DFT results

At the r2SCAN meta-GGA level, NdCu2Sn2 (P4/nmm) shows a density ρ of 8.10 g/cm³, an E_compound − E_competing phases of -17 meV/atom and a D(EF) of 0.35 per eV per atom.

At the r2SCAN meta-GGA level, NaSrFe₂O₆ (R3, rhombohedral) shows a formation energy per atom of -1.81 eV atom⁻¹.

At the r2SCAN+rVV10 level, EuBeF₄ (I4₁/a, tetragonal) shows a site magnetic moment (max.) of 6.79 μB, a magnetisation μ0M of 1.12 T and an energy of the lowest non-ferromagnetic order relative to the ferromagnetic state of 1 meV per magnetic atom.

Measurements on CoSe (B8, P63/mmc) find a density of 7.647 g/cm³. Measurements on CoSe (P63/mmc) find a cohesive energy of 721 kJ/mol (heats of formation). At the r2SCAN meta-GGA level, tetragonal cobalt monoselenide shows a density ρ of 5.92 g/cm³, an E_compound − E_competing phases of 94 meV/atom and a cohesive energy of 3.84 eV atom⁻¹.

According to HSE06 hybrid DFT, BaBeI4 (P4/nbm) has a theoretical electronic band gap of 4.22 eV.

At the r2SCAN+rVV10 level, Pb₃(CO₃)₂F₂ (C2, monoclinic) shows a magnetic moment of 0.00 μB per atom.

At the HSE06 with spin-orbit coupling level, ordered Cs₀.₂₅K₀.₇₅F (I4₁32, cubic) shows a theoretical electronic band gap of 7.62 eV.

When LiInSe2 (Pna21) is measured, the band gap is 2.86 eV. According to HSE06 hybrid DFT, LiInSe₂ (LISe) (R-3m, rhombohedral) has a theoretical electronic band gap of 1.64 eV.

At the r2SCAN meta-GGA level, Y₂ScB₄N (P6₃/mmc, hexagonal) shows a formation energy per atom of -1.00 eV atom⁻¹.

According to DD-r2SCANH with spin-orbit coupling, RbCaBr₃ (rubidium calcium tribromide) (Pnma, orthorhombic) has a DD-r²SCANH Eg(min. direct) − Eg(fundamental) of 0.00 eV.

At the r2SCAN meta-GGA level, LiAuIn₂Te₄ (I-4, tetragonal) shows a volume of 33.2 Å3/atom.

According to r2SCAN meta-GGA, Cs2LiScSb2 (P-4m2) has a density ρ of 4.25 g/cm³, an E_compound − E_competing phases of 14 meV/atom and a cohesive energy of 2.86 eV atom⁻¹.